Simulation summary

r²SCAN+D3(BJ) run on BrI₃Mg₂ in Pm, sheet, thickness of 2 layers finished: orientationally averaged effective hole mass (harmonic average) = 0.531 mₑ
TASK run on HfSe₄Te in C2/m, sheet, thickness of 2 layers finished: orientationally averaged effective hole mass (harmonic average) = 0.261 mₑ
DFT (r2SCAN) run on CsSrCaO6I in R3 (remark: doubtful: two programs disagree under PBEsol) finished: orientationally averaged effective hole mass (harmonic average) = 3.555 mₑ
DFT-PBEsol run on Cd₄S₂SeTe in Cm finished: orientationally averaged effective hole mass (harmonic average) = 0.192 mₑ, formation energy referenced to the Cm phases of Cd₄Se₃Te and Cd₄S₃Te = 1.433 meV per atom
mBEEF run on bismuth gallium oxide (BiGaO₃) in P2₁/c finished: orientationally averaged effective hole mass (harmonic average) = 2.153 mₑ
r²SCAN+D3(BJ)-ATM run on magnesium cadmium zinc selenide (Mg₂CdZn₂Se₅) in R3m finished: orientationally averaged effective hole mass (harmonic average) = 0.465 mₑ
HSEsol run on MgSe₃SiTeTl₂ in Cm finished: orientationally averaged effective hole mass (harmonic average) = 0.533 mₑ
rev-vdW-DF2 run on titanium tin sulfide (TiSn₃S₈) in P2/m, sheet, thickness of 2 layers finished: orientationally averaged effective hole mass (harmonic average) = 0.352 mₑ
rVV10 run on gamma-palladous chloride in P2₁/c, sheet, thickness of 2 layers finished: orientationally averaged effective hole mass (harmonic average) = 1.405 mₑ
DFT (LDA) run on AgAlGaNaO₄ in I-4 (remark: doubtful) finished: orientationally averaged effective hole mass (harmonic average) = 2.314 mₑ
DFT (r2SCAN) run on indium aluminum nitride (In₄AlN₅) in Cm finished: orientationally averaged effective hole mass (harmonic average) = 0.167 mₑ
rev-vdW-DF2 run on SSb₄SeTe₄ in Cm (remark: doubtful: the gap is so narrow that the bands may be inverted) finished: orientationally averaged effective hole mass (harmonic average) = 0.182 mₑ
rev-vdW-DF2 run on platinum gallium sulfide (PtGaS) in P2₁ (remark: doubtful: the gap is so narrow that the bands may be inverted) finished: orientationally averaged effective hole mass (harmonic average) = 0.250 mₑ
AM05 run on aluminum orthoarsenate in P2₁ (remark: doubtful) finished: orientationally averaged effective hole mass (harmonic average) = 3.382 mₑ
DFT-PBEsol run on K4BiSb3S4Se4 in Cm (remark: doubtful) finished: orientationally averaged effective hole mass (harmonic average) = 0.992 mₑ
mBEEF run on Cu2ZrSe3 in P21/m (remark: doubtful) finished: orientationally averaged effective hole mass (harmonic average) = 0.799 mₑ
DFT-PBEsol run on magnesium cadmium telluride (MgCd₄Te₅) in R3m finished: orientationally averaged effective hole mass (harmonic average) = 0.194 mₑ
DFT-PBEsol run on Cl₂I₄NbRb in P-1 finished: orientationally averaged effective hole mass (harmonic average) = 0.457 mₑ, G_VRH = 5.21 GPa, isotropic Young's modulus in the Voigt–Reuss–Hill (VRH) scheme = 13.36 GPa, maximum phonon frequency at Γ (simulation cell) = 325.9 cm⁻¹, Poisson's ratio from the Hill-averaged bulk and shear moduli = 0.283, polycrystalline P-wave velocity = 1.955 km s⁻¹
r²SCAN+D3(BJ) run on CaIMgSb in R-3m, sheet, number of layers: 1 finished: orientationally averaged effective hole mass (harmonic average) = 0.322 mₑ
DFT (r2SCAN) run on titanium iron antimonide (Ti₂Fe₃Sb₂) in R3m finished: orientationally averaged effective hole mass (harmonic average) = 0.789 mₑ
DFT (r2SCAN) run on Ba₂Br₂CNP in Cm (remark: doubtful) finished: orientationally averaged effective hole mass (harmonic average) = 1.892 mₑ
BEEF-vdW run on GeHg₂P₄Si in I-4 finished: orientationally averaged effective hole mass (harmonic average) = 0.112 mₑ
GLLB-SC run on GeSSe in Pc finished: orientationally averaged effective hole mass (harmonic average) = 0.578 mₑ
DFT-PBEsol run on Mg₂S₄SeTeZn₄ in Cm finished: orientationally averaged effective hole mass (harmonic average) = 0.365 mₑ, formation energy referenced to the Cm phases of Mg₂Zn₄Se₅Te and Mg₂Zn₄S₅Te = -8.907 meV per atom